compound & symmetry & system & functional & result \\
\hline
La$_{2}$Mn$_{2}$O$_{3}$Te$_{2}$ & No. 139 & ε$_{biax}$ = -2.4% in the (100) plane, all other strains zero & DFT-HSE06 & mean nearest-neighbour distance 2.381 Å; minimum distance from La to its nearest neighbors 2.357 Å; first-shell La bond distance (max.) 2.390 Å \\
Ti2Cd & I4/mmm & on the lattice of Ti2Ir & DFT-r2SCAN & mean nearest-neighbour distance 2.677 Å; ⟨d⟩ from the Cd site to its 8 NNs 2.739 Å \\
Pb$_{2}$SeTe & No. 25 & uniaxial [010] strain of +2.4%, laterally clamped & DFT-HSE06 & mean nearest-neighbour distance 3.060 Å; minimum distance from Pb to its nearest neighbors 2.958 Å; first-shell Pb bond distance (max.) 3.470 Å \\
YB$_{2}$ & No. 12 & cell parameters taken from YC$_{2}$ & DFT-r2SCAN & mean nearest-neighbour distance 1.899 Å; mean distance between the B site and its first-shell neighbors 1.579 Å \\
La$_{2}$BiO$_{2}$ & No. 139 & shear strain of +2.25% between the [001] and [100] directions & DFT-r2SCAN & mean nearest-neighbour distance 2.632 Å; minimum distance from O to its nearest neighbors 2.371 Å; first-shell O bond distance (max.) 2.375 Å \\
Ti3Mo2Si2C7 & R3m & -2.25% biaxial strain in the (0001) plane, other dimensions held & DFT-r2SCAN & mean nearest-neighbour distance 1.938 Å; minimum distance from Ti to its nearest neighbors 1.974 Å; first-shell Ti bond distance (max.) 2.071 Å \\
Ru2Cu & R32 & on the lattice of Ru2Pt & DFT-r2SCAN & mean nearest-neighbour distance 2.679 Å; ⟨d⟩ from the Cu site to its 12 NNs 2.708 Å \\
YTiIrZn & No. 216 & cell parameters taken from YScIrZn & DFT-r2SCAN & mean nearest-neighbour distance 2.922 Å; ⟨d⟩ from the Ti site to its 8 NNs 2.922 Å \\
HgAt & No. 216 & cell parameters taken from AgAt & DFT-r2SCAN & mean nearest-neighbour distance 2.928 Å; ⟨d⟩ from the Hg site to its 4 NNs 2.928 Å \\
Ga$_{2}$Te$_{5}$ & No. 87 & uniaxial [100] strain of +2.25%, laterally clamped & DFT-HSE06 & mean nearest-neighbour distance 2.700 Å; minimum distance from Ga to its nearest neighbors 2.648 Å; first-shell Ga bond distance (max.) 2.652 Å \\
TaTiSi$_{2}$ & No. 38 & cell parameters taken from ZrTiSi$_{2}$ & DFT-r2SCAN & mean nearest-neighbour distance 2.545 Å; ⟨d⟩ from the Ta site to its 7 NNs 2.715 Å \\
Zn5S4Te & P3m1 & -3% uniaxial strain along [1-100], other dimensions held & DFT-HSE06 & mean nearest-neighbour distance 2.357 Å; minimum distance from Te to its nearest neighbors 2.533 Å; first-shell Te bond distance (max.) 2.631 Å \\